Computed values

According to r²SCAN, SnGaRu2 (P4/mmm) has an intraband plasma frequency of 6.06 eV, an rms electron group velocity at EF of 7.92 ×10⁵ m/s, a ρλ of 11.4 ×10⁻¹⁶ Ω m², a min. plasma freq. of 6.03 eV, a maximum plasma energy ħω_p of 6.13 eV and a ρλ product along the best axis of 11.2 ×10⁻¹⁶ Ω m².
According to r²SCAN, Ga11ZnTi4 (P4mm) has an intraband plasma frequency of 3.84 eV, an rms electron group velocity at EF of 5.62 ×10⁵ m/s, a ρλ of 20.4 ×10⁻¹⁶ Ω m², a min. plasma freq. of 2.46 eV, a maximum plasma energy ħω_p of 4.37 eV and a ρλ product along the best axis of 15.7 ×10⁻¹⁶ Ω m².
At the r²SCAN level, InCu3Ni2 (P6/mmm) shows an intraband plasma frequency of 5.14 eV, an rms electron group velocity at EF of 5.32 ×10⁵ m/s, a ρλ of 10.4 ×10⁻¹⁶ Ω m², a min. plasma freq. of 5.11 eV, a maximum plasma energy ħω_p of 5.15 eV and a ρλ product along the best axis of 10.1 ×10⁻¹⁶ Ω m².
According to r²SCAN, BaAl2Si2 (I4/mmm) has an intraband plasma frequency of 2.92 eV, an rms electron group velocity at EF of 6.33 ×10⁵ m/s, a ρλ of 38.4 ×10⁻¹⁶ Ω m², a min. plasma freq. of 2.76 eV, a maximum plasma energy ħω_p of 3.00 eV and a ρλ product along the best axis of 37.1 ×10⁻¹⁶ Ω m².
According to r²SCAN, Sn2PdRhSr (P4/nmm) has an intraband plasma frequency of 4.24 eV, an rms electron group velocity at EF of 5.39 ×10⁵ m/s, a ρλ of 15.5 ×10⁻¹⁶ Ω m², a min. plasma freq. of 2.81 eV, a maximum plasma energy ħω_p of 4.80 eV and a ρλ product along the best axis of 12.1 ×10⁻¹⁶ Ω m².
According to r²SCAN, Ca2AgSi (P21/m) has an intraband plasma frequency of 2.46 eV, an rms electron group velocity at EF of 3.15 ×10⁵ m/s, a ρλ of 28.0 ×10⁻¹⁶ Ω m², a min. plasma freq. of 1.74 eV, a maximum plasma energy ħω_p of 3.12 eV and a ρλ product along the best axis of 18.7 ×10⁻¹⁶ Ω m².
According to r²SCAN, AlGa2Ti2 (Cmc21) has an intraband plasma frequency of 2.70 eV, an rms electron group velocity at EF of 2.80 ×10⁵ m/s, a ρλ of 20.7 ×10⁻¹⁶ Ω m², a min. plasma freq. of 2.28 eV, a maximum plasma energy ħω_p of 3.10 eV and a ρλ product along the best axis of 16.3 ×10⁻¹⁶ Ω m².
According to r²SCAN, SrPt3Ga6 (P21/m) has an intraband plasma frequency of 3.97 eV, an rms electron group velocity at EF of 5.38 ×10⁵ m/s, a ρλ of 17.9 ×10⁻¹⁶ Ω m², a min. plasma freq. of 2.77 eV, a maximum plasma energy ħω_p of 5.26 eV and a ρλ product along the best axis of 10.5 ×10⁻¹⁶ Ω m².